Computed values

Crystal; Method; Remark; Result
a-La₀.₆₂Hf₀.₃₈O₀.₉₃₅N₀.₅₀₃; r²SCAN+rVV10; "a learned potential made the glass; this method failed its lab check; its conductivities tend to be low"; "harmonic (Allen-Feldman) thermal conductivity at 100 K 0.402 W m-1 K-1; harmonic (Allen-Feldman) thermal conductivity at 150 K 0.524 W m-1 K-1; harmonic (Allen-Feldman) thermal conductivity at 200 K 0.608 W m-1 K-1; harmonic (Allen-Feldman) thermal conductivity at 250 K 0.666 W m-1 K-1; harmonic (Allen-Feldman) thermal conductivity at 400 K 0.752 W m-1 K-1; harmonic (Allen-Feldman) thermal conductivity at 500 K 0.777 W m-1 K-1"
a-(In₂O₃)₀.₉₀₅(GeO₂)₀.₀₉₅; r²SCAN+rVV10; "a learned potential made the glass; this method failed its lab check; its conductivities tend to be low"; harmonic (Allen-Feldman) thermal conductivity at 600 K 0.890 W m-1 K-1
a-(In₂O₃)₀.₄₈₁(GeO₂)₀.₃₂₆(HfO₂)₀.₁₉₃; r²SCAN+rVV10; "a learned potential made the glass; this method failed its lab check; its conductivities tend to be low"; harmonic (Allen-Feldman) thermal conductivity at 600 K 0.836 W m-1 K-1
a-Si₄₄H₃₈B₁₈ (ρ = 1.761 g/cm³); r²SCAN+rVV10; "a learned potential made the glass; the alloy has partly unmixed; this method failed its lab check; its conductivities tend to be low"; "harmonic (Allen-Feldman) thermal conductivity at 100 K 0.286 W m-1 K-1; harmonic (Allen-Feldman) thermal conductivity at 150 K 0.360 W m-1 K-1; harmonic (Allen-Feldman) thermal conductivity at 200 K 0.404 W m-1 K-1; harmonic (Allen-Feldman) thermal conductivity at 250 K 0.431 W m-1 K-1; harmonic (Allen-Feldman) thermal conductivity at 400 K 0.471 W m-1 K-1; harmonic (Allen-Feldman) thermal conductivity at 500 K 0.483 W m-1 K-1"
a-In₁₁Te₈₉ (at.%); r²SCAN+rVV10; "a learned potential made the glass; this method failed its lab check; its conductivities tend to be low"; harmonic (Allen-Feldman) thermal conductivity at 600 K 0.134 W m-1 K-1
amorphous Ga25Ge14Se61; r²SCAN+rVV10; "a learned potential made the glass; this method failed its lab check; its conductivities tend to be low"; "harmonic (Allen-Feldman) thermal conductivity at 100 K 0.177 W m-1 K-1; harmonic (Allen-Feldman) thermal conductivity at 150 K 0.193 W m-1 K-1; harmonic (Allen-Feldman) thermal conductivity at 200 K 0.200 W m-1 K-1; harmonic (Allen-Feldman) thermal conductivity at 250 K 0.204 W m-1 K-1; harmonic (Allen-Feldman) thermal conductivity at 400 K 0.209 W m-1 K-1; harmonic (Allen-Feldman) thermal conductivity at 500 K 0.210 W m-1 K-1"
a-(SnO₂)₀.₈(HfO₂)₀.₂; r²SCAN+rVV10; "a learned potential made the glass; this method failed its lab check; its conductivities tend to be low"; "harmonic (Allen-Feldman) thermal conductivity at 100 K 0.418 W m-1 K-1; harmonic (Allen-Feldman) thermal conductivity at 150 K 0.566 W m-1 K-1; harmonic (Allen-Feldman) thermal conductivity at 200 K 0.674 W m-1 K-1; harmonic (Allen-Feldman) thermal conductivity at 250 K 0.751 W m-1 K-1; harmonic (Allen-Feldman) thermal conductivity at 400 K 0.875 W m-1 K-1; harmonic (Allen-Feldman) thermal conductivity at 500 K 0.913 W m-1 K-1"
a-Si₆₅H₃₅ (ρ = 2.146 g/cm³); r²SCAN+rVV10; "a learned potential made the glass; this method failed its lab check; its conductivities tend to be low"; "harmonic (Allen-Feldman) thermal conductivity at 100 K 0.337 W m-1 K-1; harmonic (Allen-Feldman) thermal conductivity at 150 K 0.430 W m-1 K-1; harmonic (Allen-Feldman) thermal conductivity at 200 K 0.489 W m-1 K-1; harmonic (Allen-Feldman) thermal conductivity at 250 K 0.527 W m-1 K-1; harmonic (Allen-Feldman) thermal conductivity at 400 K 0.583 W m-1 K-1; harmonic (Allen-Feldman) thermal conductivity at 500 K 0.600 W m-1 K-1"
amorphous Al38Hf36La26 oxide; r²SCAN+rVV10; "a learned potential made the glass; this method failed its lab check; its conductivities tend to be low"; harmonic (Allen-Feldman) thermal conductivity at 600 K 0.899 W m-1 K-1
a-(HfO₂)₀.₆₄(ZrO₂)₀.₂₄(MgO)₀.₁₂; r²SCAN+rVV10; "a learned potential made the glass; this method failed its lab check; its conductivities tend to be low"; "harmonic (Allen-Feldman) thermal conductivity at 100 K 0.411 W m-1 K-1; harmonic (Allen-Feldman) thermal conductivity at 150 K 0.581 W m-1 K-1; harmonic (Allen-Feldman) thermal conductivity at 200 K 0.711 W m-1 K-1; harmonic (Allen-Feldman) thermal conductivity at 250 K 0.804 W m-1 K-1; harmonic (Allen-Feldman) thermal conductivity at 400 K 0.954 W m-1 K-1; harmonic (Allen-Feldman) thermal conductivity at 500 K 0.999 W m-1 K-1"
a-Ge₆As₆Sb₁₃Se₇₅ (at.%); r²SCAN+rVV10; "a learned potential made the glass; this method failed its lab check; its conductivities tend to be low"; harmonic (Allen-Feldman) thermal conductivity at 600 K 0.141 W m-1 K-1
a-(In₂O₃)₀.₅₇₅(ZnO)₀.₄₂₅; r²SCAN+rVV10; "a learned potential made the glass; this method failed its lab check; its conductivities tend to be low"; harmonic (Allen-Feldman) thermal conductivity at 600 K 0.879 W m-1 K-1
a-(Al₂O₃)₀.₃₈₅(SiO₂)₀.₅₁₉(Ta₂O₅)₀.₀₉₆; r²SCAN+rVV10; "a learned potential made the glass; this method failed its lab check; its conductivities tend to be low"; harmonic (Allen-Feldman) thermal conductivity at 600 K 1.08 W m-1 K-1
a-Hf₀.₅₁Zr₀.₂₉Lu₀.₁₂Si₀.₀₈O₁.₂₀₃N₀.₄₉₁; r²SCAN+rVV10; "a learned potential made the glass; this method failed its lab check; its conductivities tend to be low"; harmonic (Allen-Feldman) thermal conductivity at 600 K 0.919 W m-1 K-1
a-(Ta₂O₅)₀.₈₂(Al₂O₃)₀.₁₈; r²SCAN+rVV10; "a learned potential made the glass; this method failed its lab check; its conductivities tend to be low"; harmonic (Allen-Feldman) thermal conductivity at 600 K 0.816 W m-1 K-1
a-As₅₀Te₄₂Se₈ (at.%); r²SCAN+rVV10; "a learned potential made the glass; this method failed its lab check; its conductivities tend to be low"; "harmonic (Allen-Feldman) thermal conductivity at 100 K 0.126 W m-1 K-1; harmonic (Allen-Feldman) thermal conductivity at 150 K 0.131 W m-1 K-1; harmonic (Allen-Feldman) thermal conductivity at 200 K 0.133 W m-1 K-1; harmonic (Allen-Feldman) thermal conductivity at 250 K 0.134 W m-1 K-1; harmonic (Allen-Feldman) thermal conductivity at 400 K 0.135 W m-1 K-1; harmonic (Allen-Feldman) thermal conductivity at 500 K 0.136 W m-1 K-1"